Computed values

compound; space group; method; remark; result
RbKBrI; P4/mmm; PBEsol; -; "C13 3.53 GPa; C33 29.63 GPa; C44 3.50 GPa; ν_H 0.285; speed of sound (longitudinal, polycrystalline) 2.554 km s⁻¹; polycrystalline shear wave velocity 1.400 km s⁻¹"
ZrPt₅Co₂; I4/mmm; PBEsol; -; "C13 197.4 GPa; C33 319.1 GPa; C44 131.0 GPa; highest spin moment of any atom 1.929 Bohr magnetons; ν_H 0.310; speed of sound (longitudinal, polycrystalline) 4.775 km s⁻¹"
Y₂PdZn; P4/mmm; HSE06; -; "C13 50.64 GPa; C33 117.2 GPa; C44 31.09 GPa; ν_H 0.297; speed of sound (longitudinal, polycrystalline) 4.330 km s⁻¹; polycrystalline shear wave velocity 2.327 km s⁻¹"
Cd₅CrNi₂O₈; P4/mmm; PBEsol; -; "C13 111.5 GPa; C33 146.9 GPa; C44 31.32 GPa; highest spin moment of any atom 2.577 Bohr magnetons; ν_H 0.378; speed of sound (longitudinal, polycrystalline) 5.132 km s⁻¹"
NiAs-type PtSn; P63/mmc; PBEsol; -; "C13 96.51 GPa; C33 307.5 GPa; C44 64.80 GPa; ν_H 0.355; speed of sound (longitudinal, polycrystalline) 4.029 km s⁻¹; polycrystalline shear wave velocity 1.911 km s⁻¹"
Cd₃Zn₂Te₅; I4̄m2; PBEsol; -; "C13 37.81 GPa; C33 60.33 GPa; C44 22.48 GPa; ν_H 0.332; speed of sound (longitudinal, polycrystalline) 3.406 km s⁻¹; polycrystalline shear wave velocity 1.708 km s⁻¹"
CdGeTeO₆; P312; r²SCAN; -; "C13 75.84 GPa; C33 152.5 GPa; C44 43.12 GPa; ν_H 0.307; speed of sound (longitudinal, polycrystalline) 5.929 km s⁻¹; polycrystalline shear wave velocity 3.126 km s⁻¹"
LaAuAl; P6̄m2; optB88-vdW; -; "C13 52.04 GPa; C33 69.40 GPa; C44 28.41 GPa; ν_H 0.318; speed of sound (longitudinal, polycrystalline) 3.655 km s⁻¹; polycrystalline shear wave velocity 1.886 km s⁻¹"
In₄Al₃P₆Sb; R3m; r²SCAN; -; "C13 38.20 GPa; C33 140.4 GPa; C44 33.04 GPa; ν_H 0.274; empirically estimated Vickers hardness 5.696 GPa; speed of sound (longitudinal, polycrystalline) 5.456 km s⁻¹"
TiNiAgAl; F4̄3m; HSE06; -; "C13 130.9 GPa; C33 148.3 GPa; C44 75.62 GPa; ν_H 0.385"
In2WO6; I-42m; r²SCAN; -; "C13 114.8 GPa; C33 251.3 GPa; C44 45.93 GPa; ν_H 0.353; speed of sound (longitudinal, polycrystalline) 5.530 km s⁻¹; polycrystalline shear wave velocity 2.632 km s⁻¹"
TaPd; P4/nmm; LDA; -; "C13 194.0 GPa; C33 340.1 GPa; C44 126.7 GPa; ν_H 0.372"
Sc4TaTiCo6; I4/mmm; r²SCAN; doubtful; "C13 71.09 GPa; C33 230.8 GPa; C44 72.82 GPa; highest spin moment of any atom 1.248 Bohr magnetons; ν_H 0.249; speed of sound (longitudinal, polycrystalline) 5.709 km s⁻¹"
Sc2SbAs; R-3m; r²SCAN; -; "C13 56.56 GPa; C33 130.7 GPa; C44 62.79 GPa; ν_H 0.247; speed of sound (longitudinal, polycrystalline) 5.279 km s⁻¹; polycrystalline shear wave velocity 3.059 km s⁻¹"
ZrRuIr₂; P4/mmm; optB88-vdW; -; "C13 213.0 GPa; C33 373.1 GPa; C44 171.9 GPa; ν_H 0.299; speed of sound (longitudinal, polycrystalline) 5.288 km s⁻¹; polycrystalline shear wave velocity 2.830 km s⁻¹"
SrSnTi₂O₆; R3; r²SCAN; -; "C13 42.85 GPa; C33 59.90 GPa; C44 36.35 GPa; ν_H 0.272; speed of sound (longitudinal, polycrystalline) 5.274 km s⁻¹; polycrystalline shear wave velocity 2.950 km s⁻¹"